Simulation summary

BLYP predicts that a tetragonal CuZrP2(100) slab (space group P4/nmm, no. 129) (7.1 Å thick) has a density of states within about 0.2 eV of the Fermi level of 0.313 states/eV per atom. DFT (PBEsol) predicts that a film with its surfaces parallel to the (001) planes of Mg2Pd4Sn3 (~9 Å thick ({0001} of the parent hexagonal lattice), outermost Sn replaced by Pb) has a density of states within about 0.2 eV of the Fermi level of 0.410 states/eV per atom. WC predicts that tetragonal Ba3SrCa2 (space group P4/mmm, no. 123) has a density of states within about 0.2 eV of the Fermi level of 1.374 states/eV per atom, an elastic constant C12 of 11.41 GPa and an elastic constant C13 of 11.47 GPa. PBEsol+SOC predicts that an orthorhombic V2Ni3(001) slab (space group Cmcm, no. 63) (4.1 Å thick) has a density of states within about 0.2 eV of the Fermi level of 1.441 states/eV per atom, a largest spin moment on one atom of 0.351 μB and a largest orbital moment on one atom, in size of 0.003 μB. hybrid DFT (HSE06) gives a film with its surfaces parallel to the (001) planes of YZn3 (thickness of about 10 Å, with substitution of the outermost Zn by Hg) a density of states within about 0.2 eV of the Fermi level of 0.415 states/eV per atom. DFT (PBEsol) gives HgAsP (space group P3m1) a density of states within about 0.2 eV of the Fermi level of 0.164 states/eV per atom, a mean Fermi velocity of 6.367 10⁵ m/s, a shear modulus (Hill average) of 9.42 GPa, a Young's modulus (Hill average) of 24.13 GPa, an elastic constant C11 of 91.98 GPa and an elastic constant C12 of 21.90 GPa. DFT (r2SCAN) predicts that the (001) surface of La3Pt2Cu4 (space group C2/m) (8.0 Å film) has a density of states within about 0.2 eV of the Fermi level of 0.647 states/eV per atom. HISS predicts that a rhombohedral La2CuSi(11-20) slab (space group R3m, no. 160) (4.2 Å thick) has a density of states within about 0.2 eV of the Fermi level of 0.663 states/eV per atom. MS-B86bl predicts that monoclinic SnTaVS6 (space group Cm, no. 8) (remark: doubtful: the average over energy may be far from the value at the Fermi level itself, and can even change the other way) has a density of states within about 0.2 eV of the Fermi level of 0.149 states/eV per atom. vdW-DF3-opt2 predicts that a trigonal Nb6CN2(10-10) slab (space group P-31m, no. 162) (4.6 Å thick) has a density of states within about 0.2 eV of the Fermi level of 0.740 states/eV per atom. DFT (PBEsol) gives an orthorhombic AgCu6(110) slab (space group Immm, no. 71) (8.4 Å thick) a density of states within about 0.2 eV of the Fermi level of 0.324 states/eV per atom. DFT (r2SCAN) gives a film with its surfaces parallel to the (100) planes of CaInN (≈11-Å-thick layer with the outermost In substituted by Ag, indices in the ordered crystal's lattice basis) a density of states within about 0.2 eV of the Fermi level of 0.559 states/eV per atom. DFT (r2SCAN) predicts that a tetragonal MgY4Te5(001) slab (space group I4/m, no. 87) (9.1 Å thick) has a density of states within about 0.2 eV of the Fermi level of 0.545 states/eV per atom. hybrid DFT (HSE06) predicts that the (11-20) surface of Hf4AlC2Se (space group P-6m2) (5.0 Å film) has a density of states within about 0.2 eV of the Fermi level of 0.455 states/eV per atom. hybrid DFT (HSE06) predicts that a hexagonal SrZnGa(11-20) slab (space group P63/mmc, no. 194) (6.8 Å thick) (remark: doubtful) has a density of states within about 0.2 eV of the Fermi level of 0.615 states/eV per atom. BEEF-vdW predicts that hexagonal Zr3RhPd2Al3 (space group P-62m, no. 189) has a density of states within about 0.2 eV of the Fermi level of 0.672 states/eV per atom. hybrid DFT (HSE06) gives hexagonal IrRhZn4Si2 (space group P-6m2, no. 187) a density of states within about 0.2 eV of the Fermi level of 0.151 states/eV per atom. hybrid DFT (HSE06) predicts that monoclinic Ba2Sr6Ca (space group C2/m, no. 12) has a density of states within about 0.2 eV of the Fermi level of 1.091 states/eV per atom. HISS gives an orthorhombic TiCoP(001) slab (space group Pnma, no. 62) (6.8 Å thick) a density of states within about 0.2 eV of the Fermi level of 0.235 states/eV per atom. DFT (PBEsol) gives a trigonal NiCu3Al6(11-20) slab (space group P3m1, no. 156) (8.2 Å thick) a density of states within about 0.2 eV of the Fermi level of 0.288 states/eV per atom. DFT (PBEsol) gives a trigonal LiTiTe2(10-10) slab (space group P-3m1, no. 164) (10.1 Å thick) a density of states within about 0.2 eV of the Fermi level of 0.518 states/eV per atom, a spin polarisation near the Fermi level of -3.08 % and a largest spin moment on one atom of 0.650 μB. DFT (PBEsol) predicts that a film with its surfaces parallel to the (0001) planes of MoRu2 (≈13-Å-thick layer) has a density of states within about 0.2 eV of the Fermi level of 0.990 states/eV per atom. DFT (r2SCAN) gives a tetragonal Sc6RuCo(100) slab (space group I4/mmm, no. 139) (11.1 Å thick) a density of states within about 0.2 eV of the Fermi level of 0.784 states/eV per atom, a spin polarisation near the Fermi level of 27.52 % and a largest spin moment on one atom of 1.480 μB. MS0 predicts that rhombohedral Zr2C (space group R-3m, no. 166) has a density of states within about 0.2 eV of the Fermi level of 0.535 states/eV per atom and a mean Fermi velocity of 3.972 10⁵ m/s. DFT (LDA) predicts that the (11-20) surface of CoCuSnBi (space group P3m1) (6.1 Å film) has a density of states within about 0.2 eV of the Fermi level of 0.874 states/eV per atom. DFT (LDA) predicts that an orthorhombic Mg4YAg(001) slab (space group Pmma, no. 51) (7.6 Å thick) has a density of states within about 0.2 eV of the Fermi level of 0.968 states/eV per atom. DFT (r2SCAN) predicts that a (110) film of Zr8Sn (about 14 Å thick ({100} on the underlying cubic axes)) has a density of states within about 0.2 eV of the Fermi level of 1.494 states/eV per atom. hybrid DFT (HSE06) predicts that the (110) surface of MgHfPtZn (space group F-43m) (9.1 Å film) has a density of states within about 0.2 eV of the Fermi level of 0.407 states/eV per atom. DFT (LDA) gives monoclinic FeCoSb4 (space group P2/m, no. 10) a density of states within about 0.2 eV of the Fermi level of 0.562 states/eV per atom, a spin polarisation near the Fermi level of -2.95 % and a largest spin moment on one atom of 0.542 μB. HISS gives the (001) surface of In2Al (space group C2/c) (8.9 Å film) (remark: doubtful) a density of states within about 0.2 eV of the Fermi level of 0.348 states/eV per atom. DFT (PBEsol) predicts that an orthorhombic La2Cu2O5(010) slab (space group Pbam, no. 55) (10.4 Å thick) has a density of states within about 0.2 eV of the Fermi level of 0.328 states/eV per atom. hybrid DFT (HSE06) predicts that a tetragonal Ba2MoO4(001) slab (space group I4/mmm, no. 139) (13.5 Å thick) has a density of states within about 0.2 eV of the Fermi level of 0.342 states/eV per atom.